Simulation summary

We ran RPBE//rev-vdW-DF2 on the reaction Ir(cod)(Cp)* → Ir(cyclo[CCH2CH2CHCHCH2CH2CH])(Cp)* + H* on Ir(211) precovered with 7.7 O per nm² (1.82 nm² cell, cod: 1,5-cyclooctadiene) (remark: the barrier may be too high, as the path starts above the reactants' lowest state; the barrier may be too low, as DFT didn't follow the whole path; DFT didn't follow the whole path) and found that its activation barrier from the adsorbed reactant is 2.03 eV.
We ran r2SCAN+rVV10//rev-vdW-DF2 on the reaction CH3CH2I* → CH3CHI* + H* on Rh(111) precovered with 3.0 PF3 per nm² (1.01 nm² cell) (remark: the same calculation in rev-vdW-DF2 missed its lab check on clean surfaces' barriers; the barrier may be too high, as the path starts above the reactants' lowest state; only an estimate, as no saddle converged; the slab's lower magnetic state isn't used; a reactant or product has no intact minimum; further bonds break past the saddle) and found that its activation barrier from the adsorbed reactant is 0.76 eV.
When the reaction Ru(EtCp)2* → Ru(EtCp)* + (EtCp)* on Ru(10-15) precovered with 1.2 (EtCp) per nm² (1.69 nm² cell) is calculated with rev-vdW-DF2 (remark: this method missed its lab check on clean surfaces' barriers; an adsorbate's ring lies on the surface, and has nearly left its metal; an adsorbed state may be short-lived; the barrier may be far too high, as the path may not begin at the reactant's lowest pose), the activation barrier from the adsorbed reactant is 0.38 eV.
We ran optB88-vdW//rev-vdW-DF2 on the reaction Al(N(CH3)2)(dmap)* → Al(dmap)* + N(CH3)2* on Al/Cu-terminated θ-CuAl2(101) (dmap: 1-dimethylamino-2-propoxide) (remark: the same calculation in rev-vdW-DF2 missed its lab check) and found that its activation barrier from the adsorbed reactant is 0.88 eV.
We ran RPBE//rev-vdW-DF2 on N2 dissociation (N2* → 2 N*) on Mo(321) with 12.6 preadsorbed NH per nm² (lateral cell area: 1.11 nm²) (remark: the barrier may be too high, as the path starts above the reactants' lowest state; the layer rearranges into a higher form than its reference, and a lower one may exist) and found that its activation barrier from the adsorbed reactant is 0.99 eV, its reverse activation barrier from the separately adsorbed products is 2.74 eV and its energy of the transition state less that on the clean surface, both relative to the gas is 1.48 eV.